- a-HfO2 (6.7 F/nm²), O atom (bonded to H and C; donating an H bond to F) of intact adsorbed HCOOH, adsorbed at a surface density of 0.84 × 10¹⁴ per cm²: r2SCAN+rVV10 (remark: one small patch, and a learned potential made the glass; the surface is metastable, as it has a lower form; at best metastable, as a reacted form is lower; a bond of the surface opens) bond distance R(O–H) 1.03 Å, bond distance R(O–C) 1.27 Å, donated H-bond length (H···F) 1.44 Å, vertical offset Δz from the highest non-H atom of the pre-adsorption surface 0.4 Å
- Zr(OH)4(H2O)2 + C6H6O3 = Zr(C6H5O3)(OH)3(H2O) + 2 H2O (aqueous), ligand, in any protonation state: maltolate: r2SCAN-D4/SMD//B3LYP-D4 with no outer waters (remark: not checked against measurements, and ωB97M-V/SMD's mean absolute error on binding constants is 9.3 log units) log_10 K (25 °C) 9.1
- amorphous indium zinc oxide with an atomic In:Zn ratio of 1:2, O atom (bonded to 2 In and 2 Zn; 2.96 Å from the defect) at interstitial H (charge -1; as H on metal; nearest metals Zn at 1.8 Å, In at 2.0 Å, Zn at 2.8 Å, Zn at 3.0 Å and In at 3.0 Å): r²SCAN (remark: such values missed their lab check; a learned potential made the glass; usually not the lowest form at this charge) oxygen-17 quadrupolar coupling C_Q 1.55 MHz, quadrupolar asymmetry parameter ηQ 0.77
- WC (tungsten monocarbide) (P-6m2), free-standing [10-10] nanowire (d = 1.49 nm), wire stoichiometry W42C42, 84 atoms in the 1D unit cell, temperature 300 K, axial current flow: RPBE on rescaled r2SCAN geometries (remark: not checked against measurements; functionals differ widely on its moments; the k-mesh may miscount a channel) ballistic conductance at -0.2 eV relative to the Fermi level 3.13 G₀, ballistic conductance at -0.1 eV relative to the Fermi level 3.69 G₀, ballistic conductance at +0.1 eV relative to the Fermi level 4.91 G₀, ballistic conductance at +0.2 eV relative to the Fermi level 5.00 G₀
- beta-gallium sesquioxide (C2/m), Na_Ga, 6-fold O-coordinated Ga site, mean distance 2.00 Å, total magnetic moment 0 μB for q = 0 and 1 μB for q = -1: HISS (remark: a lower electronic state was found; one vibration describes it poorly; the host also self-traps holes; such barriers missed their lab check, and real ones can be far lower) classical hole-capture energy barrier from the crossing of the configuration-coordinate curves, initial charge -1 0.79 eV
- Ta2AlC (P63/mmc), N trapped at a vacancy of Ta, N next to 3 Al and 1 Ta: r²SCAN ħω_min of the three N normal modes (frozen host) 60 meV, second-lowest of the three local vibrational mode energies of N (host atoms fixed) 83 meV, energy of the highest of the three local vibrational modes of N in a frozen host lattice 83 meV
- reaction Rh(C2H4)2(Cp)* → Rh(C2H4)2* + (Cp)* on Rh(111) precovered with 5.1 O per nm², supercell area of 1.57 nm²: rev-vdW-DF2 (remark: this method missed its lab check on clean surfaces' barriers; any barrier to entering the layer is left out; only an estimate, as no saddle converged) energy of the activated complex relative to the reactant in the gas phase -0.34 eV
- bare W(100), one impact of a neutral 25 eV He atom, incident along the normal, on a line that passes 1.16 Å from W at the top and 1.63 Å from W at the top, slab at 0 K, depths below the host's highest atom, negative above it: r2SCAN molecular dynamics (remark: one trajectory, not a mean) potential energy change ΔV at 0.4 fs along the trajectory 0.04 eV, potential energy change ΔV at 2.3 fs along the trajectory 0.17 eV, potential energy change ΔV at 4.1 fs along the trajectory 0.51 eV, potential energy change ΔV at 6 fs along the trajectory 1.50 eV, potential energy change ΔV at 8 fs along the trajectory 5.89 eV, potential energy change ΔV at 10.3 fs along the trajectory 9.74 eV
- bilayer of HfSSe (Se-Hf-S from the bottom) on HfSSe (S-Hf-Se from the bottom) in AbC CaB stacking, sites labeled bottom to top, uppercase for anions and lowercase for cations: rev-vdW-DF2 (remark: not checked against measurements; sensitive to the choice of valence shells) ΔE relative to AbC AbC stacking 84.68 meV per unit cell, interlayer separation measured between the facing planes of atoms 3.644 Å
- substrate-free ZrO2 film with a thickness of 8 cation layers, cut parallel to the (011) plane of the polar Pca21 crystal, polarization along c, 1 oxygen ion(s) per 38 Å² cell shifted from the negative face to the positive face: HSE06 on r2SCAN+rVV10 geometries (remark: not checked against measurements; includes the effect of the field from its faces' net charge; the bare film is only metastable; it may have no barrier to the lower form; only metastable) E(film with charges on its faces) − E(bare film), per charge pair 0.215 eV
- third transition state in the aqueous cleavage of the Si-Si bond of SiF3-Si(SiH3)(GeH3)2 (a cluster model of SiGe) by F⁻, 3 further explicit waters, etchant at 1 mol/L, associative path; at this point: Si-Si breaks and H transfer: B3LYP-D4/C-PCM Si–Si distance to the leaving group 3.569 Å, unsigned wavenumber of the imaginary mode 38 cm⁻¹
- a C dangling bond (backed by three C, a C on a Si site of the top layer) with Sb in place of the C near the interface of SiO2 on the polar faces of 4H-SiC (model 4), 1.1 Å into the 4H-SiC from interface 1, the Si face, (0001), of 4H-SiC against SiO2: TASK (remark: one site in one model; one charge is only metastable; the same calculation in HSE06 missed its lab check) E(+1/0) − EV in terms of the 4H-SiC valence band edge -0.48 eV